Calculated properties

When a surface Al atom (bonded to 4 O, and to N of the adsorbate; 1.6 Å below the adsorbate-free surface's top heavy atom) beside intact adsorbed aniline on hydroxyl-covered α-Al2O3(0001) bearing 5.1 bridging and 5.1 terminal OH per nm² (surface concentration Γ = 0.73 nm⁻²) is calculated with r2SCAN ΔSCF on r2SCAN+rVV10 geometries (remark: at best metastable, as a reacted form is lower; a bond of the surface opens), the core-level Al 2p3/2 binding-energy shift (relative to the substrate's own line) is 0.54 eV, the initial-state part of the Al 2p3/2 shift (relative to the substrate's own line) is 0.32 eV and the final-state (screening) part of the Al 2p3/2 shift (relative to the substrate's own line) is 0.22 eV.